Computed values

compound & symmetry & theory & average volume per atom [Å³ per atom] \\
\hline
TlPbBr2Cl & Cmcm & r2SCAN+rVV10 & 32.6 \\
LaFeIrGe$_{2}$ (lanthanum iron iridium germanide) & I$\bar{4}$m2, no. 119 & r²SCAN & 18.6 \\
Sr$_{13}$Mn$_{8}$O$_{30}$ (strontium manganese oxide) & P$\bar{1}$, no. 2 & r2SCAN+U & 13.5 \\
Cl$_{3}$FOs & Pmma, no. 51 & r2SCAN+rVV10 & 20.5 \\
Mn$_{6}$AlGe (manganese aluminum germanide) & P4/mmm, no. 123 & r²SCAN & 13.9 \\
NaHg$_{2}$GaCl$_{4}$ (sodium mercury gallium chloride) & P1, no. 1 & r2SCAN+rVV10 & 27.8 \\
CsRbAgCl$_{3}$ (cesium rubidium silver chloride) & P2$_{1}$/m, no. 11 & r2SCAN+rVV10 & 35.5 \\
La$_{6}$RuIr$_{2}$Pt intermetallic & R3, no. 146 & r²SCAN & 30.1 \\
Sr$_{3}$IrAu intermetallic & C2/m, no. 12 & r²SCAN & 33.4 \\
Fr$_{2}$Mg$_{2}$Po$_{3}$ & C2/m, no. 12 & r2SCAN+rVV10 & 43.7 \\
Rh$_{2}$SbSi & Pmc2$_{1}$, no. 26 & r²SCAN & 16.5 \\
Na$_{2}$MgZr$_{2}$Te$_{6}$ (sodium magnesium zirconium telluride) & C2/m, no. 12 & r2SCAN+rVV10 & 30.5 \\